First-principles data

HSE06 hybrid DFT run on orthorhombic Te2SO7 (space group Pmn21), Nb_{Te} (remark: further charges may be stable) finished: transition level above valence band (+1/0) = 3.07 eV, transition level below conduction band (+1/0) = 1.89 eV, transition level above valence band (0/-1) = 3.32 eV, transition level below conduction band (0/-1) = 1.63 eV, transition level above valence band (-1/-3) = 3.51 eV, transition level below conduction band (-1/-3) = 1.45 eV
r²SCAN with HSE06 band edges run on monoclinic BaY4Si5O17 (space group P21/m), La_{Ba} finished: zero phonon line (hole capture at charge 0) = 5.73 eV, relaxation energy (hole capture at charge 0) = 1.23 eV, mean phonon energy (hole capture at charge 0) = 62 meV, lower bound on the Huang Rhys factor (hole capture at charge 0) = 19.8, classical barrier to nonradiative capture (hole capture at charge 0) = 4.09 eV, emission peak if radiative (hole capture at charge 0) = 4.49 eV
r2SCAN meta-GGA run on monoclinic strontium tellurite (SrTeO3) (space group P21/c), (10-1) surface, terminated by O over O and O finished: outer atoms move out from slab middle (O) = -0.11 Å
r2SCAN meta-GGA run on hexagonal rubidium hexafluorotitanate (Rb2TiF6) (space group P63mc), V_{Rb}⁰, 2b site (1/3, 2/3, 0.23), Rb-rich conditions finished: unrelaxed formation energy = 8.05 eV, change of net moment = 1 μB
r2SCAN meta-GGA run on hexagonal Mn3Ge, dilute Mo dopant (remark: it replaces Mn) finished: heat of solution at saturation = 0.16 eV, change of volume = 8.2 Å³ per solute atom, solute moment = 0.3 μB
r²SCAN with HSE06 band edges run on scheelite-type YVO4 (space group I41/a), F on O's site finished: transition level above valence band (+1/0) = 2.88 eV, transition level below conduction band (+1/0) = 1.52 eV
r²SCAN with HSE06 band edges run on MgSnO3 (space group R3c), Nd on Mg's site (remark: 4f levels left out) finished: transition level above valence band (+1/0) = 4.10 eV, transition level below conduction band (+1/0) = 0.04 eV
r²SCAN with HSE06 band edges run on SrMg3TiN4 (space group I41/a), Ti vacancy finished: transition level above valence band (-1/-2) = 1.82 eV, transition level below conduction band (-1/-2) = 1.78 eV, transition level above valence band (-3/-4) = 2.38 eV, transition level below conduction band (-3/-4) = 1.21 eV